Simulation summary

[r2SCAN meta-GGA] Ca₂GaGe₄Pd₃ (No. 115): dNN(Pd–Ge) = 2.46 angstrom, dNN(Ga–Ge) = 2.58 angstrom, dNN(Ca–Ge) = 3.19 angstrom
[r2SCAN meta-GGA] AgCa₂Mg (No. 123): dNN(Ca–Ag) = 3.20 angstrom, dNN(Ca–Mg) = 3.45 angstrom
[r2SCAN meta-GGA] Sn₃Y₂Zn₃ (No. 47): nearest-neighbour Zn–Zn distance = 2.97 angstrom, dNN(Zn–Sn) = 2.98 angstrom, dNN(Y–Sn) = 3.11 angstrom, nearest-neighbour Sn–Sn distance = 3.14 angstrom
[r2SCAN meta-GGA] MnNZn (No. 160): dNN(Mn–N) = 1.89 angstrom, dNN(Zn–N) = 1.95 angstrom
[r2SCAN+rVV10] Ca₆GaSb₂ (No. 189): dNN(Ca–Ga) = 3.11 angstrom, dNN(Ca–Sb) = 3.14 angstrom
[r2SCAN+rVV10] Tl2Mn2SbSe6 (C2/m): dNN(Mn–Se) = 2.58 angstrom, dNN(Sb–Se) = 2.78 angstrom, dNN(Tl–Se) = 3.15 angstrom
[r2SCAN+rVV10] K₃Po₂Se₂Ta (No. 42): dNN(Ta–Se) = 2.38 angstrom, dNN(Ta–Po) = 2.74 angstrom, dNN(K–Se) = 3.28 angstrom
[r2SCAN meta-GGA] Ca5Pt4 (C2/m): nearest-neighbour Pt–Pt distance = 2.65 angstrom, dNN(Ca–Pt) = 2.83 angstrom
[r2SCAN meta-GGA] IrZr₈ (No. 139): dNN(Zr–Ir) = 2.90 angstrom, nearest-neighbour Zr–Zr distance = 3.04 angstrom
[r2SCAN+rVV10] RhBr3 (P-31c): dNN(Rh–Br) = 2.48 angstrom
[r2SCAN+rVV10] C₈H₁₀O₅ (No. 4): dNN(H–O) = 0.98 angstrom, dNN(C–H) = 1.08 angstrom, dNN(C–O) = 1.21 angstrom, nearest-neighbour C–C distance = 1.34 angstrom
[r2SCAN+U] Tutton salt Tl₂Co(SeO₄)₂·6H₂O: dNN(H–O) = 0.98 angstrom, dNN(Se–O) = 1.64 angstrom, dNN(Co–O) = 2.05 angstrom, dNN(Tl–O) = 2.79 angstrom
[r2SCAN+rVV10] CmSeBr (P21/c): closest curium–selenium separation = 2.89 angstrom, closest curium–bromine separation = 2.99 angstrom
[r2SCAN meta-GGA] GeMn₆Si (No. 123): nearest-neighbour Mn–Mn distance = 2.60 angstrom, dNN(Mn–Si) = 2.60 angstrom, dNN(Mn–Ge) = 2.68 angstrom
[r2SCAN meta-GGA] K2MgSnO4 (I-4): dNN(Mg–O) = 1.96 angstrom, dNN(Sn–O) = 1.96 angstrom, dNN(K–O) = 2.69 angstrom
[r2SCAN meta-GGA] As₄Mo₃Ti (No. 6): dNN(Mo–As) = 2.51 angstrom, dNN(Ti–As) = 2.51 angstrom
[r2SCAN+rVV10] CuHo₂KSe₄ (No. 63): dNN(Cu–Se) = 2.43 angstrom, dNN(Ho–Se) = 2.80 angstrom, dNN(K–Se) = 3.16 angstrom
[r2SCAN meta-GGA] Ti2Pt2GaAl (P-6m2): dNN(Pt–Al) = 2.53 angstrom, dNN(Pt–Ga) = 2.53 angstrom, nearest-neighbour Ti–Ti distance = 2.69 angstrom
[r2SCAN+rVV10] As₄BrO₆Tl (No. 191): dNN(As–O) = 1.80 angstrom, dNN(Tl–O) = 3.11 angstrom, dNN(As–Br) = 3.55 angstrom
[r2SCAN meta-GGA] Sc4CoGa3 (P4/mmm): dNN(Sc–Co) = 2.74 angstrom, dNN(Sc–Ga) = 2.88 angstrom
[r2SCAN+U+rVV10] AgCl₆CuTl₂ (No. 139): dNN(Cu–Cl) = 2.28 angstrom, dNN(Ag–Cl) = 2.42 angstrom, dNN(Tl–Cl) = 3.45 angstrom
[r2SCAN+rVV10] C₆H₅AsN₂S₂ (No. 2): dNN(C–H) = 1.08 angstrom, nearest-neighbour C–C distance = 1.39 angstrom, dNN(N–S) = 1.55 angstrom, dNN(As–N) = 1.87 angstrom
[r2SCAN meta-GGA] Li3LaNp2S6 (C2/m): dNN(Li–S) = 2.70 angstrom, dNN(Np–S) = 2.81 angstrom, dNN(La–S) = 2.87 angstrom
[r2SCAN+U] CoCrH₂O₄ (No. 164): dNN(O–H) = 1.19 angstrom, dNN(Co–O) = 1.92 angstrom, dNN(Cr–O) = 1.97 angstrom